Relaxed structures from a DFT study of the etch step (*O)SiF3 + HF(g) + NH3(g) → *OH + NH3(g) + SiF4(g) (HF breaking the last Si-O back bond, with NH3 as the proton's relay; once the site has reacted with 2 HF) on amorphous SiO2 with 4.1 F per nm²

They can include metastable forms, forms that only their symmetry keeps from distorting, and reference structures, such as a clean host or a free molecule. Many lattices were held, and may come from another functional. Learned potentials proposed many of the starting structures, and made any amorphous part.

A slab (9 F, 12 H, 1 N, 54 O and 29 Si atoms), relaxed in r2SCAN+rVV10 with the first 34 atoms held:
105
Lattice="12.0481 0 0 -0.1842 12.0409 0 0 0 25" pbc="T T F"
H 6.495 8.504 6
H 1.397 2.37 6.221
H 5.891 4.253 6.189
H 11.44 11.547 6.235
O 0.269 11.591 6.618
O 0.771 2.226 6.933
O 8.161 3.645 7.092
H 10.633 4.226 7.212
Si 6.606 3.958 7.436
Si 6.571 8.685 7.449
Si 0.771 0.764 7.654
O 7.192 10.182 7.744
H 2.94 4.14 7.884
Si 9.444 3.98 8.027
O 5.941 2.668 8.148
O 7.549 7.546 8.092
O 5.076 8.57 8.086
O 2.237 0.405 8.21
O 6.488 5.182 8.481
O 9.145 0.083 8.704
O 11.695 0.874 8.784
O 9.067 5.368 8.81
O 3.884 10.753 8.875
O 9.703 2.679 8.951
Si 7.654 6.183 8.968
Si 7.948 10.878 9.001
Si 3.326 0.06 9.347
Si 10.2 1.178 9.301
Si 4.285 9.267 9.312
O 8.806 9.659 9.647
O 2.968 8.441 9.835
O 6.863 11.426 10.101
O 5.329 9.28 10.562
O 2.308 11.819 10.685
Si 2.921 4.27 9.35
O 2.949 5.868 9.508
O 4.487 1.142 9.648
Si 5.334 2.522 9.648
O 4.282 3.69 9.996
O 1.664 3.599 10.162
O 7.352 6.487 10.523
Si 2.857 7.029 10.597
O 6.576 2.7 10.668
O 10.244 1.04 10.907
Si 9.294 9.533 11.188
O 1.443 6.836 11.369
O 10.864 9.837 11.354
O 4.146 7.058 11.585
Si 1.231 3.272 11.705
Si 7.18 11.539 11.708
O 11.662 3.092 11.79
O 8.988 8.072 11.787
O 8.987 3.132 11.914
Si 4.978 8.418 11.923
Si 10.325 2.213 12.027
Si 7.446 2.562 12.03
Si 7.674 7.143 11.95
O 8.481 10.638 12.035
Si 2.05 0.305 12.136
O 7.695 0.975 12.198
O 1.966 1.914 12.196
O 0.35 11.796 12.282
O 6.413 7.981 12.521
O 1.629 4.549 12.637
Si 11.695 10.389 12.614
Si 1.228 6.101 12.799
O 6.058 11.016 12.759
F 4.864 1.84 12.909
O 4.021 9.273 12.908
F 4.846 4.609 12.969
O 8.035 6.007 13.038
O 0.693 9.234 13.019
O 6.776 3.199 13.342
O 2.76 11.63 13.28
O 11.745 6.186 13.382
O 10.379 1.475 13.484
Si 5.009 3.227 13.76
O 2.043 7.059 13.857
O 10.727 10.822 13.865
Si 3.444 10.345 13.98
F 3.451 3.155 14.231
Si 1.343 8.47 14.302
Si 10.865 0.292 14.446
Si 6.171 10.921 14.381
F 9.435 4.36 14.476
Si 8.67 5.749 14.462
H 7.567 2.862 14.776
F 6.972 9.61 14.768
Si 11.347 6.675 14.883
O 9.741 6.862 14.932
O 2.395 9.517 14.927
O 4.659 10.84 14.927
O 7.113 0.106 15.111
F 0.222 0.644 15.076
H 8.081 0.02 15.212
F 5.484 3.274 15.316
O 0.094 8.04 15.27
F 7.567 5.613 15.581
O 9.769 0.304 15.681
H 8.838 2.371 15.821
N 7.858 2.643 15.773
F 11.734 5.564 15.936
H 7.26 1.864 16.053
H 7.662 3.472 16.328
H 9.779 11.732 16.399

A slab (9 F, 12 H, 1 N, 54 O and 29 Si atoms), relaxed in r2SCAN+rVV10 with the first 34 atoms held:
105
Lattice="12.0481 0 0 -0.1842 12.0409 0 0 0 25" pbc="T T F"
H 6.495 8.504 6
H 1.397 2.37 6.221
H 5.891 4.253 6.189
H 11.44 11.547 6.235
O 0.269 11.591 6.618
O 0.771 2.226 6.933
O 8.161 3.645 7.092
H 10.633 4.226 7.212
Si 6.606 3.958 7.436
Si 6.571 8.685 7.449
Si 0.771 0.764 7.654
O 7.192 10.182 7.744
H 2.94 4.14 7.884
Si 9.444 3.98 8.027
O 5.941 2.668 8.148
O 7.549 7.546 8.092
O 5.076 8.57 8.086
O 2.237 0.405 8.21
O 6.488 5.182 8.481
O 9.145 0.083 8.704
O 11.695 0.874 8.784
O 9.067 5.368 8.81
O 3.884 10.753 8.875
O 9.703 2.679 8.951
Si 7.654 6.183 8.968
Si 7.948 10.878 9.001
Si 3.326 0.06 9.347
Si 10.2 1.178 9.301
Si 4.285 9.267 9.312
O 8.806 9.659 9.647
O 2.968 8.441 9.835
O 6.863 11.426 10.101
O 5.329 9.28 10.562
O 2.308 11.819 10.685
Si 2.922 4.267 9.346
O 2.919 5.864 9.509
O 4.478 1.153 9.663
Si 5.338 2.53 9.651
O 4.296 3.711 9.976
O 1.686 3.565 10.169
O 7.358 6.486 10.524
Si 2.846 7.029 10.594
O 6.555 2.7 10.697
O 10.238 1.014 10.903
Si 9.292 9.543 11.19
O 1.427 6.846 11.359
O 10.86 9.859 11.36
O 4.144 7.037 11.577
Si 1.235 3.252 11.707
Si 7.173 11.54 11.713
O 11.681 3.032 11.778
O 8.992 8.079 11.786
O 9.007 3.119 11.888
Si 4.979 8.405 11.915
Si 10.325 2.181 12.029
Si 7.46 2.572 12.044
Si 7.688 7.14 11.954
O 8.474 10.641 12.039
Si 2.056 0.292 12.143
O 7.674 0.979 12.205
O 2.021 1.918 12.246
O 0.358 11.803 12.297
O 6.409 7.964 12.514
O 1.578 4.555 12.631
Si 11.684 10.401 12.63
Si 1.179 6.115 12.783
O 6.042 11.018 12.755
F 4.143 3.812 12.866
O 4.004 9.248 12.89
O 8.053 6.011 13.04
O 0.686 9.24 13.017
O 6.75 3.246 13.304
O 2.794 11.627 13.272
O 11.701 6.215 13.358
O 10.375 1.455 13.481
O 2.016 7.047 13.848
O 10.724 10.826 13.881
Si 3.455 10.32 13.976
H 7.089 3.044 14.269
Si 4.166 3.288 14.334
Si 1.327 8.467 14.298
F 4.664 1.806 14.431
Si 6.186 10.91 14.386
Si 10.822 0.291 14.483
Si 8.615 5.782 14.509
F 9.324 4.374 14.585
F 6.998 9.594 14.733
F 2.703 3.29 14.902
Si 11.321 6.683 14.877
O 2.39 9.507 14.917
O 4.671 10.78 14.927
O 9.724 6.875 14.953
O 7.073 0.105 15.114
F 0.18 0.645 15.115
H 8.04 0.123 15.241
F 4.987 4.233 15.272
O 0.081 8.041 15.265
F 7.463 5.808 15.575
O 9.709 0.297 15.685
N 7.384 2.793 15.804
F 11.751 5.561 15.898
H 8.344 2.521 15.987
H 6.789 2.023 16.091
H 7.17 3.613 16.36
H 9.684 11.729 16.413

A slab (9 F, 12 H, 1 N, 54 O and 29 Si atoms), relaxed in r2SCAN+rVV10 with the first 34 atoms held:
105
Lattice="12.0481 0 0 -0.1842 12.0409 0 0 0 25" pbc="T T F"
H 6.495 8.504 6
H 1.397 2.37 6.221
H 5.891 4.253 6.189
H 11.44 11.547 6.235
O 0.269 11.591 6.618
O 0.771 2.226 6.933
O 8.161 3.645 7.092
H 10.633 4.226 7.212
Si 6.606 3.958 7.436
Si 6.571 8.685 7.449
Si 0.771 0.764 7.654
O 7.192 10.182 7.744
H 2.94 4.14 7.884
Si 9.444 3.98 8.027
O 5.941 2.668 8.148
O 7.549 7.546 8.092
O 5.076 8.57 8.086
O 2.237 0.405 8.21
O 6.488 5.182 8.481
O 9.145 0.083 8.704
O 11.695 0.874 8.784
O 9.067 5.368 8.81
O 3.884 10.753 8.875
O 9.703 2.679 8.951
Si 7.654 6.183 8.968
Si 7.948 10.878 9.001
Si 3.326 0.06 9.347
Si 10.2 1.178 9.301
Si 4.285 9.267 9.312
O 8.806 9.659 9.647
O 2.968 8.441 9.835
O 6.863 11.426 10.101
O 5.329 9.28 10.562
O 2.308 11.819 10.685
Si 2.944 4.275 9.352
O 2.98 5.871 9.506
Si 5.338 2.516 9.636
O 4.485 1.145 9.657
O 4.31 3.698 10.008
O 1.705 3.593 10.176
O 7.35 6.469 10.528
O 6.596 2.674 10.642
Si 2.864 7.029 10.599
O 10.248 1.037 10.903
Si 9.274 9.531 11.2
O 1.444 6.805 11.352
O 10.826 9.888 11.388
O 4.155 7.055 11.59
Si 1.263 3.261 11.715
Si 7.151 11.538 11.713
O 11.702 3.076 11.766
O 9.004 8.049 11.771
Si 7.536 2.55 11.95
O 9.044 3.148 11.891
Si 4.989 8.421 11.933
Si 10.374 2.192 12.039
Si 7.689 7.13 11.955
Si 2.037 0.286 12.142
O 8.397 10.58 12.055
O 7.736 0.979 12.174
O 2.021 1.913 12.227
O 0.338 11.814 12.289
O 6.428 7.981 12.521
O 1.657 4.536 12.662
Si 11.635 10.441 12.671
Si 1.213 6.093 12.793
O 5.972 11.149 12.752
O 4.037 9.264 12.924
O 8.033 5.987 13.046
O 0.62 9.261 13.067
O 6.776 3.253 13.196
O 2.749 11.601 13.271
F 4.464 4.415 13.374
O 11.726 6.151 13.357
O 10.423 1.487 13.478
F 4.599 1.878 13.56
O 2.018 7.068 13.834
Si 5.34 3.223 13.886
O 10.655 10.88 13.887
Si 3.434 10.324 13.996
Si 1.296 8.464 14.314
Si 6.112 11.147 14.395
Si 10.678 0.313 14.563
Si 8.48 5.846 14.573
F 7.043 9.929 14.782
F 8.886 4.344 14.862
Si 11.323 6.613 14.873
O 2.379 9.49 14.926
O 4.619 10.873 14.94
O 6.894 0.461 15.02
O 9.723 6.793 14.952
H 7.872 0.423 15.208
F -0.007 0.653 15.292
O 0.071 7.971 15.276
F 5.481 3.372 15.441
F 7.273 6.151 15.529
O 9.456 0.289 15.599
F 11.734 5.47 15.878
H 9.558 0.512 16.589
H 8.052 3.184 16.55
H 6.958 1.99 16.751
N 7.667 2.538 17.235
H 8.615 1.744 17.688
F 9.424 1.027 17.937
H 7.206 3.086 17.954

A slab (9 F, 12 H, 1 N, 54 O and 29 Si atoms), relaxed in r2SCAN+rVV10 with the first 34 atoms held:
105
Lattice="12.0481 0 0 -0.1842 12.0409 0 0 0 25" pbc="T T F"
H 6.495 8.504 6
H 1.397 2.37 6.221
H 5.891 4.253 6.189
H 11.44 11.547 6.235
O 0.269 11.591 6.618
O 0.771 2.226 6.933
O 8.161 3.645 7.092
H 10.633 4.226 7.212
Si 6.606 3.958 7.436
Si 6.571 8.685 7.449
Si 0.771 0.764 7.654
O 7.192 10.182 7.744
H 2.94 4.14 7.884
Si 9.444 3.98 8.027
O 5.941 2.668 8.148
O 7.549 7.546 8.092
O 5.076 8.57 8.086
O 2.237 0.405 8.21
O 6.488 5.182 8.481
O 9.145 0.083 8.704
O 11.695 0.874 8.784
O 9.067 5.368 8.81
O 3.884 10.753 8.875
O 9.703 2.679 8.951
Si 7.654 6.183 8.968
Si 7.948 10.878 9.001
Si 3.326 0.06 9.347
Si 10.2 1.178 9.301
Si 4.285 9.267 9.312
O 8.806 9.659 9.647
O 2.968 8.441 9.835
O 6.863 11.426 10.101
O 5.329 9.28 10.562
O 2.308 11.819 10.685
Si 2.95 4.272 9.352
O 2.975 5.869 9.5
Si 5.342 2.516 9.637
O 4.482 1.148 9.658
O 4.319 3.703 10.009
O 1.716 3.583 10.176
O 7.352 6.467 10.529
O 6.612 2.661 10.627
Si 2.865 7.025 10.595
O 10.254 1.045 10.904
Si 9.274 9.534 11.2
O 1.449 6.798 11.355
O 10.823 9.9 11.396
O 4.162 7.043 11.579
Si 1.278 3.255 11.717
Si 7.151 11.54 11.714
O 11.712 3.087 11.765
O 9.006 8.05 11.769
O 9.039 3.15 11.899
Si 4.987 8.414 11.928
Si 10.378 2.207 12.034
Si 7.527 2.548 11.952
Si 7.689 7.133 11.953
O 8.394 10.579 12.056
Si 2.052 0.278 12.15
O 7.74 0.978 12.18
O 2.03 1.905 12.233
O 0.357 11.798 12.319
O 6.428 7.984 12.516
O 1.691 4.528 12.661
Si 11.628 10.437 12.689
Si 1.233 6.081 12.797
O 5.974 11.153 12.756
O 4.022 9.251 12.909
O 8.032 5.999 13.054
O 0.586 9.237 13.089
O 6.742 3.253 13.169
O 2.784 11.605 13.273
O 11.748 6.123 13.372
O 10.444 1.507 13.475
F 4.644 4.619 13.813
O 2.033 7.064 13.831
O 10.643 10.891 13.898
F 4.554 2.088 14.002
Si 3.438 10.308 13.996
Si 5.487 3.34 14.144
Si 1.297 8.448 14.322
Si 6.114 11.112 14.396
Si 10.667 0.331 14.564
Si 8.445 5.933 14.596
F 7.056 9.889 14.747
Si 11.329 6.594 14.879
O 9.737 6.824 14.94
O 2.369 9.489 14.922
O 6.92 0.41 15.015
F 8.766 4.427 14.97
O 4.632 10.801 14.953
F 12.017 0.657 15.32
O 0.096 7.933 15.302
H 8.561 0.316 15.364
F 7.253 6.372 15.513
F 5.988 3.475 15.623
O 9.503 0.371 15.668
F 11.687 5.438 15.892
H 6.612 0.691 15.992
H 8.299 3.286 16.758
H 9.117 1.862 16.939
F 6.414 1.107 17.252
H 7.375 1.827 17.368
N 8.405 2.471 17.355
H 8.698 2.767 18.279

A slab (9 F, 12 H, 1 N, 54 O and 29 Si atoms), relaxed in r2SCAN+rVV10 with the first 34 atoms held:
105
Lattice="12.0481 0 0 -0.1842 12.0409 0 0 0 25" pbc="T T F"
H 6.495 8.504 6
H 1.397 2.37 6.221
H 5.891 4.253 6.189
H 11.44 11.547 6.235
O 0.269 11.591 6.618
O 0.771 2.226 6.933
O 8.161 3.645 7.092
H 10.633 4.226 7.212
Si 6.606 3.958 7.436
Si 6.571 8.685 7.449
Si 0.771 0.764 7.654
O 7.192 10.182 7.744
H 2.94 4.14 7.884
Si 9.444 3.98 8.027
O 5.941 2.668 8.148
O 7.549 7.546 8.092
O 5.076 8.57 8.086
O 2.237 0.405 8.21
O 6.488 5.182 8.481
O 9.145 0.083 8.704
O 11.695 0.874 8.784
O 9.067 5.368 8.81
O 3.884 10.753 8.875
O 9.703 2.679 8.951
Si 7.654 6.183 8.968
Si 7.948 10.878 9.001
Si 3.326 0.06 9.347
Si 10.2 1.178 9.301
Si 4.285 9.267 9.312
O 8.806 9.659 9.647
O 2.968 8.441 9.835
O 6.863 11.426 10.101
O 5.329 9.28 10.562
O 2.308 11.819 10.685
Si 2.949 4.269 9.349
O 2.962 5.867 9.487
Si 5.34 2.517 9.639
O 4.479 1.151 9.655
O 4.323 3.71 10.007
O 1.721 3.571 10.173
O 7.342 6.475 10.526
O 6.597 2.649 10.645
Si 2.868 7.02 10.586
O 10.27 1.04 10.904
Si 9.249 9.533 11.208
O 1.46 6.791 11.36
O 10.795 9.906 11.41
O 4.176 7.03 11.554
Si 1.28 3.245 11.714
Si 7.137 11.56 11.712
O 11.713 3.104 11.766
O 9 8.045 11.774
O 9.053 3.153 11.853
Si 4.99 8.4 11.92
Si 10.385 2.211 12.026
Si 7.542 2.56 11.955
Si 7.686 7.126 11.956
O 8.341 10.554 12.069
Si 2.05 0.26 12.154
O 7.765 0.988 12.191
O 1.989 1.88 12.23
O 0.364 11.761 12.333
O 6.428 7.981 12.529
O 1.724 4.513 12.655
Si 11.617 10.415 12.7
O 5.912 11.241 12.728
Si 1.256 6.062 12.797
O 4.006 9.229 12.888
O 8.044 5.978 13.031
O 0.56 9.202 13.096
O 6.815 3.323 13.176
O 2.799 11.594 13.273
F 4.319 2.566 13.406
O 11.774 6.087 13.379
O 10.438 1.507 13.468
F 4.916 5.011 13.572
O 2.044 7.05 13.836
Si 5.418 3.561 13.914
O 10.637 10.883 13.912
Si 3.435 10.276 13.985
Si 1.291 8.425 14.324
Si 5.957 11.466 14.353
F 9.25 4.223 14.537
Si 8.626 5.672 14.48
Si 10.683 0.335 14.552
O 6.262 0.958 14.768
Si 11.365 6.543 14.894
O 9.761 6.716 14.945
O 2.36 9.473 14.914
O 4.643 10.74 14.94
F 7.228 10.674 14.917
F -0.007 0.692 15.277
O 0.098 7.905 15.311
F 5.569 3.507 15.471
F 7.466 5.671 15.544
H 8.609 11.785 15.584
O 9.527 0.368 15.673
H 6.206 1.112 15.768
F 11.767 5.405 15.909
H 8.875 2.229 16.546
H 7.951 3.588 16.764
F 6.32 1.21 17.249
N 8.225 2.701 17.174
H 7.17 1.903 17.286
H 8.695 2.879 18.053

A slab (9 F, 12 H, 1 N, 54 O and 29 Si atoms), relaxed in r2SCAN+rVV10 with the first 34 atoms held:
105
Lattice="12.0481 0 0 -0.1842 12.0409 0 0 0 25" pbc="T T F"
H 6.495 8.504 6
H 1.397 2.37 6.221
H 5.891 4.253 6.189
H 11.44 11.547 6.235
O 0.269 11.591 6.618
O 0.771 2.226 6.933
O 8.161 3.645 7.092
H 10.633 4.226 7.212
Si 6.606 3.958 7.436
Si 6.571 8.685 7.449
Si 0.771 0.764 7.654
O 7.192 10.182 7.744
H 2.94 4.14 7.884
Si 9.444 3.98 8.027
O 5.941 2.668 8.148
O 7.549 7.546 8.092
O 5.076 8.57 8.086
O 2.237 0.405 8.21
O 6.488 5.182 8.481
O 9.145 0.083 8.704
O 11.695 0.874 8.784
O 9.067 5.368 8.81
O 3.884 10.753 8.875
O 9.703 2.679 8.951
Si 7.654 6.183 8.968
Si 7.948 10.878 9.001
Si 3.326 0.06 9.347
Si 10.2 1.178 9.301
Si 4.285 9.267 9.312
O 8.806 9.659 9.647
O 2.968 8.441 9.835
O 6.863 11.426 10.101
O 5.329 9.28 10.562
O 2.308 11.819 10.685
Si 2.929 4.271 9.349
O 2.942 5.867 9.519
O 4.486 1.146 9.653
Si 5.338 2.524 9.656
O 4.296 3.703 9.994
O 1.684 3.579 10.156
O 7.328 6.486 10.52
Si 2.852 7.033 10.602
O 6.552 2.692 10.72
O 10.256 1.04 10.905
Si 9.277 9.513 11.194
O 1.436 6.854 11.373
O 10.829 9.869 11.389
O 4.146 7.059 11.589
Si 1.243 3.272 11.701
Si 7.167 11.521 11.697
O 11.675 3.107 11.764
O 8.998 8.035 11.769
O 9.004 3.137 11.889
Si 7.665 7.135 11.946
Si 4.978 8.419 11.928
Si 10.349 2.218 12.021
Si 7.487 2.536 12.04
Si 2.038 0.301 12.136
O 8.402 10.555 12.06
O 7.759 0.946 12.164
O 1.977 1.917 12.214
O 0.342 11.804 12.299
O 6.42 7.999 12.53
O 1.642 4.56 12.618
Si 11.643 10.429 12.662
O 5.98 11.097 12.723
Si 1.224 6.108 12.8
O 4.022 9.268 12.918
F 5.146 4.662 13.02
O 8.007 5.986 13.028
F 4.804 1.883 13.079
O 0.624 9.257 13.075
O 2.75 11.619 13.274
O 6.857 3.022 13.444
O 11.744 6.168 13.392
O 10.418 1.507 13.474
Si 5.099 3.292 13.849
O 2.028 7.076 13.854
O 10.657 10.876 13.884
Si 3.42 10.332 13.983
H 6.82 1.256 14.292
F 3.544 3.463 14.281
Si 1.309 8.471 14.323
Si 6.085 11.143 14.345
Si 8.655 5.74 14.449
Si 10.719 0.322 14.523
F 9.417 4.347 14.465
O 6.909 0.49 14.894
Si 11.331 6.657 14.891
O 9.724 6.854 14.91
O 2.38 9.509 14.936
F 7.083 10.044 14.886
O 4.622 10.851 14.935
H 7.797 2.955 15.165
F 0.011 0.667 15.278
O 0.085 8.006 15.301
H 8.683 0.04 15.388
F 5.573 3.243 15.405
F 7.558 5.596 15.572
O 9.563 0.347 15.671
F 11.681 5.537 15.948
H 8.788 1.921 16.072
N 8.078 2.68 16.125
H 7.229 2.34 16.575
H 8.433 3.499 16.61

A slab (5 F, 9 H, 54 O and 28 Si atoms), relaxed in r2SCAN+rVV10 with the first 34 atoms held:
96
Lattice="12.0481 0 0 -0.1842 12.0409 0 0 0 25" pbc="T T F"
H 6.495 8.504 6
H 1.397 2.37 6.221
H 5.891 4.253 6.189
H 11.44 11.547 6.235
O 0.269 11.591 6.618
O 0.771 2.226 6.933
O 8.161 3.645 7.092
H 10.633 4.226 7.212
Si 6.606 3.958 7.436
Si 6.571 8.685 7.449
Si 0.771 0.764 7.654
O 7.192 10.182 7.744
H 2.94 4.14 7.884
Si 9.444 3.98 8.027
O 5.941 2.668 8.148
O 7.549 7.546 8.092
O 5.076 8.57 8.086
O 2.237 0.405 8.21
O 6.488 5.182 8.481
O 9.145 0.083 8.704
O 11.695 0.874 8.784
O 9.067 5.368 8.81
O 3.884 10.753 8.875
O 9.703 2.679 8.951
Si 7.654 6.183 8.968
Si 7.948 10.878 9.001
Si 3.326 0.06 9.347
Si 10.2 1.178 9.301
Si 4.285 9.267 9.312
O 8.806 9.659 9.647
O 2.968 8.441 9.835
O 6.863 11.426 10.101
O 5.329 9.28 10.562
O 2.308 11.819 10.685
Si 2.946 4.272 9.353
O 2.987 5.869 9.509
Si 5.343 2.516 9.639
O 4.487 1.145 9.659
O 4.314 3.699 10.008
O 1.706 3.593 10.178
O 7.335 6.465 10.528
O 6.612 2.677 10.632
Si 2.864 7.029 10.598
O 10.259 1.054 10.904
Si 9.265 9.513 11.204
O 1.445 6.805 11.349
O 10.807 9.898 11.405
O 4.155 7.055 11.596
Si 1.271 3.265 11.722
Si 7.15 11.527 11.707
O 11.708 3.091 11.785
O 9.008 8.021 11.765
O 9.027 3.155 11.893
Si 4.987 8.426 11.934
Si 10.369 2.208 12.047
Si 7.525 2.525 11.957
Si 7.68 7.123 11.956
Si 2.036 0.288 12.142
O 8.353 10.526 12.066
O 7.777 0.957 12.154
O 2.033 1.915 12.23
O 0.341 11.813 12.298
O 6.429 7.994 12.522
O 1.698 4.543 12.658
Si 11.615 10.455 12.69
O 5.946 11.2 12.744
Si 1.225 6.095 12.794
O 4.039 9.274 12.922
O 7.973 5.966 13.053
O 0.601 9.27 13.078
O 6.684 2.997 13.269
O 2.775 11.626 13.269
H 6.43 3.919 13.37
O 11.743 6.135 13.361
O 10.41 1.505 13.484
O 2.027 7.083 13.824
O 10.632 10.901 13.893
Si 3.434 10.332 13.996
Si 1.291 8.47 14.314
Si 6.08 11.269 14.381
H 6.612 1.48 14.514
Si 10.652 0.337 14.585
Si 8.455 5.888 14.59
O 6.823 0.635 14.943
F 8.809 4.388 14.895
Si 11.318 6.611 14.868
O 9.722 6.826 14.897
O 2.377 9.501 14.92
F 7.123 10.198 14.869
O 4.622 10.878 14.942
F -0.007 0.647 15.275
O 0.078 7.96 15.277
H 8.595 0.502 15.498
F 7.26 6.301 15.517
O 9.528 0.339 15.713
F 11.69 5.472 15.886

A slab (5 F, 9 H, 54 O and 28 Si atoms), relaxed in r2SCAN+rVV10 with the first 34 atoms held:
96
Lattice="12.0481 0 0 -0.1842 12.0409 0 0 0 25" pbc="T T F"
H 6.495 8.504 6
H 1.397 2.37 6.221
H 5.891 4.253 6.189
H 11.44 11.547 6.235
O 0.269 11.591 6.618
O 0.771 2.226 6.933
O 8.161 3.645 7.092
H 10.633 4.226 7.212
Si 6.606 3.958 7.436
Si 6.571 8.685 7.449
Si 0.771 0.764 7.654
O 7.192 10.182 7.744
H 2.94 4.14 7.884
Si 9.444 3.98 8.027
O 5.941 2.668 8.148
O 7.549 7.546 8.092
O 5.076 8.57 8.086
O 2.237 0.405 8.21
O 6.488 5.182 8.481
O 9.145 0.083 8.704
O 11.695 0.874 8.784
O 9.067 5.368 8.81
O 3.884 10.753 8.875
O 9.703 2.679 8.951
Si 7.654 6.183 8.968
Si 7.948 10.878 9.001
Si 3.326 0.06 9.347
Si 10.2 1.178 9.301
Si 4.285 9.267 9.312
O 8.806 9.659 9.647
O 2.968 8.441 9.835
O 6.863 11.426 10.101
O 5.329 9.28 10.562
O 2.308 11.819 10.685
Si 2.945 4.27 9.353
O 2.981 5.867 9.509
Si 5.348 2.517 9.645
O 4.485 1.145 9.661
O 4.309 3.695 10.005
O 1.7 3.592 10.181
O 7.342 6.483 10.522
O 6.613 2.669 10.636
Si 2.87 7.027 10.598
O 10.263 1.052 10.906
Si 9.27 9.519 11.197
O 1.454 6.804 11.357
O 10.822 9.895 11.377
O 4.161 7.054 11.592
Si 1.265 3.262 11.723
Si 7.162 11.541 11.706
O 11.701 3.085 11.798
O 9.016 8.036 11.768
O 9.014 3.159 11.895
Si 5 8.418 11.932
Si 10.347 2.22 12.035
Si 7.494 2.545 11.991
Si 7.694 7.12 11.956
Si 2.043 0.29 12.14
O 8.379 10.55 12.063
O 7.784 0.967 12.16
O 2.026 1.913 12.235
O 0.346 11.811 12.311
O 6.442 7.993 12.524
O 1.688 4.534 12.665
Si 11.646 10.427 12.655
O 5.964 11.188 12.749
Si 1.225 6.086 12.795
O 4.049 9.265 12.924
O 8.033 5.969 13.028
O 0.632 9.251 13.045
O 6.664 3.148 13.231
O 2.777 11.62 13.266
O 11.738 6.137 13.351
O 10.389 1.501 13.481
O 2.025 7.065 13.839
O 10.661 10.852 13.879
H 6.528 2.532 13.968
Si 3.437 10.323 13.988
Si 1.295 8.459 14.304
Si 6.064 11.31 14.38
Si 10.619 0.293 14.511
Si 8.471 5.807 14.559
F 8.898 4.319 14.83
O 6.671 0.735 14.912
Si 11.315 6.603 14.861
O 9.718 6.771 14.928
O 2.373 9.498 14.914
F 7.148 10.272 14.901
O 4.618 10.88 14.939
H 7.616 0.796 15.163
O 0.055 7.977 15.252
F 11.905 0.646 15.356
O 9.314 0.216 15.483
F 7.28 6.169 15.51
H 8.917 11.373 15.805
F 11.749 5.484 15.882

A slab (9 F, 12 H, 1 N, 54 O and 29 Si atoms), relaxed in r2SCAN+rVV10 with the first 34 atoms held:
105
Lattice="12.0481 0 0 -0.1842 12.0409 0 0 0 25" pbc="T T F"
H 6.495 8.504 6
H 1.397 2.37 6.221
H 5.891 4.253 6.189
H 11.44 11.547 6.235
O 0.269 11.591 6.618
O 0.771 2.226 6.933
O 8.161 3.645 7.092
H 10.633 4.226 7.212
Si 6.606 3.958 7.436
Si 6.571 8.685 7.449
Si 0.771 0.764 7.654
O 7.192 10.182 7.744
H 2.94 4.14 7.884
Si 9.444 3.98 8.027
O 5.941 2.668 8.148
O 7.549 7.546 8.092
O 5.076 8.57 8.086
O 2.237 0.405 8.21
O 6.488 5.182 8.481
O 9.145 0.083 8.704
O 11.695 0.874 8.784
O 9.067 5.368 8.81
O 3.884 10.753 8.875
O 9.703 2.679 8.951
Si 7.654 6.183 8.968
Si 7.948 10.878 9.001
Si 3.326 0.06 9.347
Si 10.2 1.178 9.301
Si 4.285 9.267 9.312
O 8.806 9.659 9.647
O 2.968 8.441 9.835
O 6.863 11.426 10.101
O 5.329 9.28 10.562
O 2.308 11.819 10.685
Si 2.937 4.275 9.351
O 2.962 5.873 9.5
Si 5.338 2.521 9.638
O 4.485 1.146 9.663
O 4.307 3.702 9.984
O 1.703 3.597 10.189
O 7.36 6.463 10.533
O 6.593 2.682 10.647
Si 2.861 7.026 10.597
O 10.242 1.031 10.905
Si 9.29 9.537 11.194
O 1.447 6.803 11.364
O 10.848 9.876 11.384
O 4.155 7.05 11.582
Si 1.265 3.257 11.727
Si 7.163 11.532 11.713
O 11.703 3.055 11.78
O 9 8.061 11.771
O 9.03 3.131 11.916
Si 4.979 8.419 11.924
Si 10.363 2.183 12.044
Si 7.506 2.553 11.977
Si 7.681 7.144 11.951
O 8.442 10.612 12.045
Si 2.062 0.288 12.15
O 7.692 0.977 12.191
O 2.033 1.912 12.236
O 0.368 11.795 12.316
O 6.42 7.995 12.506
O 1.632 4.531 12.684
Si 11.66 10.418 12.669
F 4.487 4.306 12.832
Si 1.22 6.094 12.806
O 6.013 11.071 12.758
O 4.014 9.258 12.906
O 8.003 6.04 13.091
O 0.636 9.233 13.068
O 6.763 3.232 13.228
O 2.804 11.627 13.276
O 11.734 6.176 13.379
O 10.418 1.47 13.486
O 2.043 7.059 13.844
Si 5.351 3.543 13.916
O 10.684 10.855 13.895
Si 3.458 10.327 13.993
F 4.506 2.257 14.232
Si 1.33 8.46 14.32
Si 6.18 10.97 14.392
Si 10.748 0.299 14.553
Si 8.38 6.134 14.643
F 7.014 9.668 14.716
Si 11.301 6.675 14.869
O 9.725 6.981 14.902
O 2.393 9.508 14.926
O 4.67 10.806 14.943
O 7.166 0.124 15.077
F 5.47 4.568 15.094
F 0.09 0.66 15.217
F 8.628 4.662 15.168
H 6.792 1.064 15.344
O 0.121 7.976 15.307
H 8.719 0.119 15.484
F 7.239 6.765 15.504
O 9.665 0.311 15.745
F 6.55 2.32 15.81
F 11.578 5.51 15.904
H 7.667 2.531 16.521
H 9.229 1.793 16.712
H 9.114 3.463 16.802
N 8.661 2.589 17.054
H 8.551 2.53 18.06
